α-alumina [R-3c, rhombohedral], defect pair of a fluorine atom occupying an oxygen lattice site and a gallium atom occupying an aluminum lattice site, charge 0, spin 1/2, about C1 symmetry, nucleus: O with 3 Al at 1.82 to 1.94 Å and 1 Ga at 2.21 Å, 2.21 Å from the atom with the most spin by hybrid DFT (HSE06) (remark: this charge is never the stable one) => PAW-sphere p spin population of the atom 0.037 electrons
polar orthorhombic hafnium oxide [Pca2<sub>1</sub>, orthorhombic], defect pair of an yttrium atom occupying a hafnium lattice site and a hydrogen interstitial, charge -1, spin 1/2, about C1 symmetry, nucleus: O with 4 Hf at 2.12 to 2.25 Å and 1 H at 2.32 Å, 2.32 Å from the atom with the most spin by hybrid DFT (HSE06) (remark: this charge is never the stable one; the electron may be partly the host's own) => PAW-sphere p spin population of the atom 0.033 electrons
MgO [Fm-3m], Na on Mg's site next to Na on Mg's site, charge -1, spin 1/2, about C2v symmetry, nucleus: O with 4 Mg at 2.05 to 2.19 Å and 2 Na at 2.30 Å, with the most spin by hybrid DFT (HSE06) (remark: HSE06, which gave the structure, may spread the hole too far) => PAW-sphere p spin population of the atom 0.553 electrons
ordered Hf<sub>0.5</sub>Zr<sub>0.5</sub>O<sub>2</sub> [Pc, monoclinic], defect pair of a fluorine atom occupying an oxygen lattice site and a silicon atom occupying a hafnium lattice site, polar orthorhombic phase, Hf and Zr in alternate (001) planes, charge 0, spin 1/2, on the O site with 2 Hf and 1 Zr at a mean 2.11 Å, about C1 symmetry, nucleus: O with 1 Si at 1.68 Å, 1 Hf at 2.17 Å and 1 Zr at 2.37 Å, 1.68 Å from the atom with the most spin by hybrid DFT (HSE06) (remark: this charge is never the stable one) => PAW-sphere p spin population of the atom 0.049 electrons
tetragonal strontium titanate, platinum atom occupying a titanium lattice site, charge -1, spin 1/2, about C1 symmetry, nucleus: O with 1 Ti at 1.92 Å, 1 Pt at 2.00 Å and 4 Sr at 2.62 to 2.90 Å, 2.0 Å from the atom with the most spin by hybrid DFT (HSE06) (remark: some of the distortion may be the host's own) => PAW-sphere p spin population of the atom 0.006 electrons
cubic yttrium oxide [Ia-3, cubic], defect pair of an aluminum atom occupying an yttrium lattice site and a hydrogen interstitial, charge 0, spin 1/2, on the Y site with 6 O at a mean 2.28 Å, about C1 symmetry, nucleus: O with 4 Y at 2.25 to 2.29 Å, 2.59 Å from the atom with the most spin by hybrid DFT (HSE06) (remark: this charge is never the stable one) => PAW-sphere p spin population of the atom 0.032 electrons
baddeleyite (zirconia), defect pair of a calcium atom occupying a zirconium lattice site and a fluorine atom occupying an oxygen lattice site, charge 0, spin 1/2, on the O site with 3 Zr at a mean 2.09 Å, about C1 symmetry, nucleus: O with 1 O at 2.13 Å and 4 Zr at 2.22 to 2.35 Å, 2.13 Å from the atom with the most spin by hybrid DFT (HSE06) (remark: this charge is never the stable one) => PAW-sphere p spin population of the atom 0.307 electrons
HfSiO4 [I41/amd], La on Hf's site next to interstitial H, charge +2, spin 1, about C1 symmetry, nucleus: O with 1 Si at 1.66 Å and 2 Hf at 2.19 to 2.29 Å, 2.25 Å from the atom with the most spin by hybrid DFT (HSE06) (remark: the defect's images may have set the spin's place) => PAW-sphere p spin population of the atom 0.297 electrons
ZnO (zinc oxide), rhodium atom occupying a zinc lattice site, charge +2, spin 1/2, about Cs symmetry, nucleus: O with 1 Rh at 1.89 Å and 3 Zn at 2.06 to 2.11 Å, 1.89 Å from the atom with the most spin by hybrid DFT (HSE06) => PAW-sphere p spin population of the atom 0.057 electrons
alpha-quartz SiO2 [P3221], Sn on Si's site next to interstitial Cu, charge +2, spin 1/2, about C1 symmetry, nucleus: O with 2 Si at 1.62 to 1.65 Å, 2.58 Å from the atom with the most spin by hybrid DFT (HSE06) => PAW-sphere p spin population of the atom 0.009 electrons
AlN (aluminum nitride), defect pair of a boron atom occupying an aluminum lattice site and a germanium atom occupying an aluminum lattice site, charge 0, spin 1/2, about C1 symmetry, nucleus: N with 3 Al at 1.88 to 1.90 Å and 1 Ge at 1.95 Å, 1.95 Å from the atom with the most spin by hybrid DFT (HSE06) (remark: this charge is never the stable one) => PAW-sphere p spin population of the atom 0.036 electrons
h-boron nitride, magnesium atom occupying a boron lattice site, at the measured lattice, charge 0, spin 1/2, about C1 symmetry, nucleus: N with 2 B at 1.39 to 1.41 Å and 1 Mg at 1.93 Å, 2.72 Å from the atom with the most spin by hybrid DFT (HSE06) => PAW-sphere p spin population of the atom 0.134 electrons
diamond (carbon), defect pair of substitutional beryllium and a hydrogen interstitial, charge 0, spin 1/2, about Cs symmetry, nucleus: Be with 1 H at 1.25 Å and 4 C at 1.58 to 1.87 Å, part of the defect, 1.8 Å from the atom with the most spin by hybrid DFT (HSE06) (remark: probably depends on the cell's size) => PAW-sphere p spin population of the atom 0.067 electrons
InGaZnO4 [P2/m], W on In's site, Ga and Zn ordered in rows, charge +2, spin 1/2, on the In site with 6 O at a mean 2.19 Å, about Ci symmetry, nucleus: O with 1 Ga at 1.97 Å and 3 In at 2.17 to 2.27 Å, 3.95 Å from the atom with the most spin, mean of 2 alike by hybrid DFT (HSE06) (remark: sensitive to the k-mesh) => PAW-sphere p spin population of the atom 0.004 electrons
bixbyite In2O3 [Ia-3], Ge on In's site next to Zn on In's site, charge +1, spin 1/2, on the In site with 6 O at a mean 2.18 Å and the In site with 6 O at a mean 2.19 Å, about C1 symmetry, nucleus: O with 1 Zn at 2.04 Å and 3 In at 2.24 to 2.27 Å, 2.61 Å from the atom with the most spin by hybrid DFT (HSE06) (remark: a lower, rearranged state exists) => PAW-sphere p spin population of the atom 0.183 electrons
sinoite (disilicon dinitride oxide), defect pair of an aluminum atom occupying a silicon lattice site and an aluminum atom occupying a silicon lattice site, charge +1, spin 3/2, about C1 symmetry, nucleus: O with 2 Si at 1.61 to 1.65 Å, 4.16 Å from the atom with the most spin by hybrid DFT (HSE06) => PAW-sphere p spin population of the atom 0.027 electrons